DFT results

PBEsol+DMFT run on Sc-Ti-Au compound ScTiAu2 (P4/mmm, #123) finished: largest lasting magnetic moment of any d shell in the paramagnetic regime = 0.814 Bohr magnetons, largest instantaneous d-shell magnetic moment = 1.805 Bohr magnetons, quasi-particle mass in units of the bare band mass = 1.594
DFT (PBEsol) run on ordered Cd0.25Zn0.75S0.25Te0.75 (R3m, #160) finished: heat of formation = -0.44 eV/atom
PBEsol+DMFT run on scandium cobalt carbide ScCo3C (Pm-3m, #221) finished: computed band gap = 0.00 eV
PET-OMAD-S (machine-learned potential) run on lutetium ruthenium phosphide Lu2RuP (Amm2, #38) (remark: doubtful: it relaxed to a cell whose proportions differ from the given one's by over 8%) finished: isotropic shear modulus μ (Hill approximation) = 40.77 GPa, Young's modulus (Voigt–Reuss–Hill average) = 107.7 GPa, Voigt-Reuss-Hill Poisson ratio ν_VRH = 0.321, polycrystalline P-wave velocity = 3.826 km/s, shear sound speed (polycrystalline) = 1.963 km/s, elastic Debye temperature θ_D = 245.7 K
DFT (PBEsol) run on CuCdGe2P4 (I-4, #82) finished: near-Fermi-level density of states (DOS, window half-width ≈ 0.2 eV) = 0.452 states/eV per atom
HSE06 hybrid DFT run on hafnium molybdenum germanide HfMoGe (Pnma, #62), (100) biaxial strain, ε_∥ = +4.5%, ε_⊥ = 0 finished: near-Fermi-level density of states (DOS, window half-width ≈ 0.4 eV) = 0.354 states/eV per atom, strain-induced change in total energy = 82.99 meV per atom, average in-plane stress (tensile positive) = 15.65 GPa
r2SCAN meta-GGA run on Mo-Ir-Ni-Zn compound MoIrNiZn (I-4m2, #119) finished: V/N = 13.3 Å³/atom
BEEF-vdW run on magnesium scandium sulfide MgScS2 (R-3m, #166) finished: near-Fermi-level density of states (DOS, window half-width ≈ 0.2 eV) = 0.479 states/eV per atom, average v_F = 4.053 10⁵ m/s, intraband plasma frequency ω_p (isotropic average) = 3.757 eV, Drude ħω_p (ab-plane component) = 4.242 eV, intraband plasma frequency ω_p (E ∥ c) = 2.521 eV, orientation-averaged ρλ product = 16.04 10⁻¹⁶ Ω m²
DFT (PBEsol) run on Ni-Zn compound NiZn5 (R32, #155) finished: V/N = 12.9 Å³/atom
r²SCAN+D3(BJ) run on NbBSe (R-3m, #166) finished: heat of formation = -0.93 eV/atom
HSE06 hybrid DFT run on magnesium cadmium mercury telluride MgCdHg4Te6 (P3m1, #156), biaxially strained by +1% in the (0001) plane finished: computed E_g^dir = 0.386 eV, strain-induced change in total energy = 1.578 meV per atom, average in-plane stress (tensile positive) = 0.753 GPa
HSE06 hybrid DFT run on hexagonal diamond Sn (P63/mmc), -1% biaxial strain in the (0001) plane finished: computed band gap = 0.00 eV [lab value: unstrained Sn (α, Fd-3m): band gap = 0.0 eV (300 K)]